Computed values

compound	symmetry	system	theory	remark	result
substitutional P on the Ti site in amorphous Ti42C17N41	-	unweighted average over sites	PBEsol on r²SCAN geometries	not checked against measurements; a learned potential made the glass; sites were chosen for an easy hop of the host's atom	barrier to hop into a neighbouring Ti vacancy 1.66 eV
ruthenium silicide RuSi	Pm-3m	C_i diffusion, rate-limiting transition state for 3D diffusion, C with 3 Si and 2 Ru neighbors	r2SCAN meta-GGA	-	Bader charge of C -1.53 e; Bader volume of C 9.4 Å³
perovskite SrTiO3:Zr (1 Zr_Ti per 4 f.u.)	-	P1 film, (110) orientation, epitaxially clamped to SrRuO3	r²SCAN+rVV10	not checked against measurements; for one orientation of the dopants	effective coordination number of Zr 6; largest displacement of Zr from its ideal site 0.03 Å; mean bond length of Ti 1.945 Å; shortest bond of Ti 1.881 Å; effective coordination number of Ti 5.8; largest displacement of Ti from its ideal site 0.11 Å
α-cristobalite SiO2(101) surface with 4.9 single silanol groups per nm²	-	C atom (in C8H8O2Ru; bonded to 2 H and 2 C; one of 2 alike) of the adsorbed product of the step Ru(chd)(CO)3 → Ru(chd)(CO)2* + CO (chd = 1,3-cyclohexadiene), surface coverage 0.61 nm⁻²	r²SCAN+rVV10	the product may have lower forms	shortest bond length C-H 1.09 Å; longest bond length C-H 1.10 Å; shortest bond length C-C 1.52 Å; longest bond length C-C 1.54 Å; height above the adsorbate-free surface's top heavy atom 2.8 Å
Sn-doped (11-21)[1-100] symmetric tilt grain boundary in hcp Ru	-	GB solute coverage = 1.19 atoms nm⁻²	DFT (PBEsol)	the same calculation in r2SCAN missed its lab check	segregation energy from its most stable site in bulk Ru (negative if bound) (most stable site) -0.55 eV
Cl on O's site in amorphous In-Ga-Zn oxide (In:Ga:Zn = 1:2:1)	-	at an O site originally bonded to Zn at 1.93 Å, Zn at 1.94 Å, Zn at 2.01 Å, Ga at 2.02 Å	HSE06 hybrid DFT	a learned potential made the glass; not checked against measurements; one site in one model	transition level below conduction band (+1/-1) -1.16 eV
near-interface oxygen vacancy in a-Hf0.5Zr0.5O2/a-SiO2	-	0.3 Å into the amorphous Hf0.5Zr0.5O2 from interface 1, total charge +1, reaction: H in the O vacancy → the vacancy + H on a nearby anion	HSE06 hybrid DFT	one path at one site in one model; an end point may not be fully relaxed; not checked against measurements	forward barrier 2.08 eV
the gas-phase reaction ZnCl(NHiPr) → ZnHCl + HN=CMe2	-	-	PBE0-D3(BJ)	not checked against measurements	activation enthalpy at 298 K (one step) 158.8 kJ/mol; activation entropy at 298 K and 1 bar (one step) -9 J/(mol K)